| compound | space group | functional | result |
|---|---|---|---|
| Y2ZrAs3 | I4/mmm | r2SCAN meta-GGA | interband imaginary permittivity ε″ at 0.5 eV 5.7; interband imaginary permittivity ε″ at 0.75 eV 3.8; interband imaginary permittivity ε″ at 1 eV 5.6; interband imaginary permittivity ε″ at 1.25 eV 7.3; interband imaginary permittivity ε″ at 1.5 eV 7.9; interband imaginary permittivity ε″ at 2 eV 8.1 |
| Ba2AgAu | Pmc21 | r2SCAN meta-GGA | interband imaginary permittivity ε″ at 3 eV 5.4; interband imaginary permittivity ε″ at 5 eV 4.2 |
| tetragonal HfNiGa2 | I4mm | r2SCAN meta-GGA | interband imaginary permittivity ε″ at 0.5 eV 59; interband imaginary permittivity ε″ at 0.75 eV 37; interband imaginary permittivity ε″ at 1 eV 36; interband imaginary permittivity ε″ at 1.25 eV 29; interband imaginary permittivity ε″ at 1.5 eV 25; interband imaginary permittivity ε″ at 2 eV 23 |
| orthorhombic Er3Ag3Ga8 | Immm | r2SCAN meta-GGA | interband imaginary permittivity ε″ at 3 eV 21; interband imaginary permittivity ε″ at 5 eV 6.2 |
| pyrite-type gold diantimonide | - | r2SCAN meta-GGA | interband imaginary permittivity ε″ at 0.5 eV 59; interband imaginary permittivity ε″ at 0.75 eV 34; interband imaginary permittivity ε″ at 1 eV 23; interband imaginary permittivity ε″ at 1.25 eV 32; interband imaginary permittivity ε″ at 1.5 eV 39; interband imaginary permittivity ε″ at 2 eV 32 |
| LaAu4Sn12 | Im-3 | r2SCAN meta-GGA | interband imaginary permittivity ε″ at 0.5 eV 39; interband imaginary permittivity ε″ at 0.75 eV 50; interband imaginary permittivity ε″ at 1 eV 47; interband imaginary permittivity ε″ at 1.25 eV 68; interband imaginary permittivity ε″ at 1.5 eV 58; interband imaginary permittivity ε″ at 2 eV 38 |
| quadruple perovskite CeCu3Mn4O12 | - | r²SCAN+U | interband imaginary permittivity ε″ at 3 eV 6.2; interband imaginary permittivity ε″ at 5 eV 4.8 |
| tetragonal MgZrPd2Ag2In2 | P-4m2 | r2SCAN meta-GGA | interband imaginary permittivity ε″ at 0.5 eV 73; interband imaginary permittivity ε″ at 0.75 eV 41; interband imaginary permittivity ε″ at 1 eV 25; interband imaginary permittivity ε″ at 1.25 eV 27; interband imaginary permittivity ε″ at 1.5 eV 23; interband imaginary permittivity ε″ at 2 eV 14 |
| TiAl5 | Cmmm | r2SCAN meta-GGA | interband imaginary permittivity ε″ at 3 eV 21; interband imaginary permittivity ε″ at 5 eV 8.8 |
| tetragonal Sr2ScPd4Sn3 | P-4m2 | r2SCAN meta-GGA | interband imaginary permittivity ε″ at 3 eV 7.5; interband imaginary permittivity ε″ at 5 eV 6.1 |
| orthorhombic SrCaPdSi3 | Fmmm | r2SCAN meta-GGA | interband imaginary permittivity ε″ at 3 eV 10; interband imaginary permittivity ε″ at 5 eV 5.6 |
| cubic Zr4Rh7Si6 | Im-3m | r2SCAN meta-GGA | interband imaginary permittivity ε″ at 3 eV 18; interband imaginary permittivity ε″ at 5 eV 13 |
| Y3Co2In | P4/mmm | r2SCAN meta-GGA | interband imaginary permittivity ε″ at 3 eV 18; interband imaginary permittivity ε″ at 5 eV 7.5 |
| tetragonal ErS2 | P4/nmm | r2SCAN meta-GGA | interband imaginary permittivity ε″ at 3 eV 1.2; interband imaginary permittivity ε″ at 5 eV 8.0 |
| hexagonal Sc2Mg3Al3 | P-6m2 | r2SCAN meta-GGA | interband imaginary permittivity ε″ at 0.5 eV 37; interband imaginary permittivity ε″ at 0.75 eV 39; interband imaginary permittivity ε″ at 1 eV 38; interband imaginary permittivity ε″ at 1.25 eV 35; interband imaginary permittivity ε″ at 1.5 eV 36; interband imaginary permittivity ε″ at 2 eV 24 |
| tetragonal Ag4AsSe5 | I4 | r2SCAN meta-GGA | interband imaginary permittivity ε″ at 3 eV 12; interband imaginary permittivity ε″ at 5 eV 7.3 |
| orthorhombic RuRh2Pt2 | Immm | r2SCAN meta-GGA | interband imaginary permittivity ε″ at 3 eV 14; interband imaginary permittivity ε″ at 5 eV 4.2 |
| orthorhombic YPtCu | Cmcm | r2SCAN meta-GGA | interband imaginary permittivity ε″ at 3 eV 12; interband imaginary permittivity ε″ at 5 eV 6.7 |
| Ca3Ru2Ga9 | Immm | r2SCAN meta-GGA | interband imaginary permittivity ε″ at 3 eV 15; interband imaginary permittivity ε″ at 5 eV 9.7 |
| corundum-type thallium sesquioxide | - | r2SCAN meta-GGA | interband imaginary permittivity ε″ at 0.5 eV 1.6; interband imaginary permittivity ε″ at 0.75 eV 1.9; interband imaginary permittivity ε″ at 1 eV 2.7; interband imaginary permittivity ε″ at 1.25 eV 3.1; interband imaginary permittivity ε″ at 1.5 eV 3.0; interband imaginary permittivity ε″ at 2 eV 3.0 |
| monoclinic Ni2PtCu2Zn2 | C2/m | r2SCAN meta-GGA | interband imaginary permittivity ε″ at 0.5 eV 69; interband imaginary permittivity ε″ at 0.75 eV 47; interband imaginary permittivity ε″ at 1 eV 39; interband imaginary permittivity ε″ at 1.25 eV 32; interband imaginary permittivity ε″ at 1.5 eV 25; interband imaginary permittivity ε″ at 2 eV 19 |
| orthorhombic CaPdGa4 | Cmcm | r2SCAN meta-GGA | interband imaginary permittivity ε″ at 3 eV 12; interband imaginary permittivity ε″ at 5 eV 5.4 |
| monoclinic Y2PtGa2 | C2/m | r2SCAN meta-GGA | interband imaginary permittivity ε″ at 0.5 eV 57; interband imaginary permittivity ε″ at 0.75 eV 40; interband imaginary permittivity ε″ at 1 eV 34; interband imaginary permittivity ε″ at 1.25 eV 25; interband imaginary permittivity ε″ at 1.5 eV 21; interband imaginary permittivity ε″ at 2 eV 14 |
| orthorhombic Sr3Pd2Cu2Ge4 | Immm | r2SCAN meta-GGA | interband imaginary permittivity ε″ at 0.5 eV 25; interband imaginary permittivity ε″ at 0.75 eV 28; interband imaginary permittivity ε″ at 1 eV 21; interband imaginary permittivity ε″ at 1.25 eV 26; interband imaginary permittivity ε″ at 1.5 eV 23; interband imaginary permittivity ε″ at 2 eV 8.8 |
| monoclinic LaY2ZrN4 | P2/m | r2SCAN meta-GGA | interband imaginary permittivity ε″ at 0.5 eV 0.09; interband imaginary permittivity ε″ at 0.75 eV 0.20; interband imaginary permittivity ε″ at 1 eV 2.1; interband imaginary permittivity ε″ at 1.25 eV 0.62; interband imaginary permittivity ε″ at 1.5 eV 0.36; interband imaginary permittivity ε″ at 2 eV 0.80 |
| CeCu6O8Br | Fm-3m | r2SCAN meta-GGA | interband imaginary permittivity ε″ at 3 eV 4.7; interband imaginary permittivity ε″ at 5 eV 2.6 |
| tetragonal Sr5Mg4Ga | P4/mmm | r2SCAN meta-GGA | interband imaginary permittivity ε″ at 0.5 eV 65; interband imaginary permittivity ε″ at 0.75 eV 23; interband imaginary permittivity ε″ at 1 eV 14; interband imaginary permittivity ε″ at 1.25 eV 13; interband imaginary permittivity ε″ at 1.5 eV 10; interband imaginary permittivity ε″ at 2 eV 12 |
| MgIn | C2/m | r2SCAN meta-GGA | interband imaginary permittivity ε″ at 3 eV 5.6; interband imaginary permittivity ε″ at 5 eV 0.97 |
| orthorhombic MgScHf2N4 | Imma | r2SCAN meta-GGA | interband imaginary permittivity ε″ at 3 eV 0.65; interband imaginary permittivity ε″ at 5 eV 3.6 |
| cubic ordered Zr0.5Ti0.5Ta | F-43m | r2SCAN meta-GGA | interband imaginary permittivity ε″ at 0.5 eV 67; interband imaginary permittivity ε″ at 0.75 eV 43; interband imaginary permittivity ε″ at 1 eV 38; interband imaginary permittivity ε″ at 1.25 eV 28; interband imaginary permittivity ε″ at 1.5 eV 15; interband imaginary permittivity ε″ at 2 eV 10 |
| TiNb5Ru10B4 | P4/m | r2SCAN meta-GGA | interband imaginary permittivity ε″ at 3 eV 33; interband imaginary permittivity ε″ at 5 eV 16 |
| cubic MgNi4Rh | F-43m | r2SCAN meta-GGA | interband imaginary permittivity ε″ at 3 eV 17; interband imaginary permittivity ε″ at 5 eV 5.2 |